YScAgCu [F$\bar{4}$3m, #216]; rev-vdW-DF2; density of states within about 0.2 eV of the Fermi energy: 0.710 states/eV per atom
ZrTi$_2$Nb$_2$N$_5$ (110) surface [I4mm, #107], 4.4 Å film; HSEsol; density of states within about 0.2 eV of the Fermi energy: 0.288 states/eV per atom
Fe2Pd6Ag, (001) film, about 8 Å thick (on the ordered crystal's own axes); HSE06 hybrid DFT; density of states within about 0.2 eV of the Fermi energy: 0.355 states/eV per atom; spin polarization near the Fermi level: -38.85 %; maximum atom-resolved spin moment: 3.696 Bohr magnetons
Ti$_3$Zn$_2$N (001) surface [P4$_1$32, #213], 6.8 Å film; r2SCAN meta-GGA; density of states within about 0.2 eV of the Fermi energy: 0.920 states/eV per atom
Ti$_2$TaZn$_6$ (10$\bar{1}$0) surface [P6/mmm, #191], 18.9 Å film; r2SCAN meta-GGA; density of states within about 0.2 eV of the Fermi energy: 0.818 states/eV per atom
Nb$_2$W$_3$Mo$_6$ (110) surface [C2/m, #12], 8.8 Å film; DFT-LDA; density of states within about 0.2 eV of the Fermi energy: 0.871 states/eV per atom
Zr$_2$Sn [P4/nmm, #129]; r2SCAN meta-GGA; density of states within about 0.2 eV of the Fermi energy: 0.735 states/eV per atom
BaRu$_2$As$_2$, (101) surface slab, about 8 Å thick (on the ordered crystal's own axes); r2SCAN meta-GGA; density of states within about 0.2 eV of the Fermi energy: 0.861 states/eV per atom